Ni9Ga3B2C (P-3m1); r²SCAN+rVV10 (remark: doubtful: it includes the strain energy of another functional's geometry); formation energy: -0.15 eV per atom
SrAuAs (P-6m2); PET-OMat-S (machine-learned potential); formation energy: -0.92 eV per atom
rhombohedral CaBiO3 (R-3); GGA-PBEsol; formation energy: -1.92 eV per atom
Cs2SnZn2Te4 (C2/m); vdW-DF3-opt1 (remark: doubtful: it includes the strain energy of another functional's geometry); formation energy: -0.66 eV per atom